Computed values

r2SCAN+rVV10 run on non-crystalline SbSe₃ finished: mean coordination = 2.285
r2SCAN+rVV10 run on non-crystalline SbTe (atomic ratio Sb:Te = 36:64) (remark: a learned potential made the glass; the Young's modulus missed its lab check) finished: mean coordination = 2.604, mean bond length = 2.883 Å
r2SCAN+rVV10 run on non-crystalline SbSeS (atomic ratio Sb:Se:S = 38:57:5) finished: mean coordination = 2.470
a learned potential run on amorphous Si11Sb9S80 (remark: the network and its density may be an artifact of the potential) finished: mean coordination = 2.316
a learned potential run on non-crystalline SbSe (atomic ratio Sb:Se = 23:77) (remark: the network and its density may be an artifact of the potential) finished: mean coordination = 2.306
a learned potential run on non-crystalline SbSeS (atomic ratio Sb:Se:S = 15:74.8:10.2) (remark: the network and its density may be an artifact of the potential) finished: mean coordination = 2.177
r2SCAN+rVV10 run on non-crystalline SbSe (atomic ratio Sb:Se = 38:62) finished: mean coordination = 2.475
a learned potential run on non-crystalline GeSbSeS (atomic ratio Ge:Sb:Se:S = 11:20:51.1:17.9) finished: mean coordination = 2.460
a learned potential run on non-crystalline AsSbSe (atomic ratio As:Sb:Se = 10:9:81) (remark: the network and its density may be an artifact of the potential) finished: mean coordination = 2.207